1. orthorhombic NiSi (space group Pnma), vacancy-mediated copper diffusion, substitutional on the Si site, paired with a Si vacancy, b < a < c setting: PBEsol on r2SCAN geometries (remark: not checked against measurements; activation energies built on it missed their lab check) activation energy for migration in the [010] direction 1.17 eV, Em (3D), upper bound 1.62 eV, peak energy of the highest impurity–vacancy exchange step, measured from the most strongly bound impurity–vacancy pair 0.62 eV
2. diffusion of the Cu vacancy along the metastable form of the Σ5 (310)[001] symmetric tilt grain boundary in θ-CuAl2: r²SCAN (remark: not checked against measurements; metastable, as the host can rebuild around the defect) migration barrier Em, [001] direction 0.70 eV, migration barrier Em, [1-30] direction 1.53 eV, excess migration barrier over bulk for the easiest direction -0.14 eV, migration barrier in the easiest direction minus the bulk's, plus the segregation energy -0.51 eV